First-principles data

Calculations on monoclinic AlGa4P2As3 (space group Cm) with WC (remark: doubtful: it includes the strain energy of another functional's geometry) yield a mixing enthalpy with respect to Imm2 Al5P2As3 and Imm2 Ga5P2As3 of -3.610 meV per atom.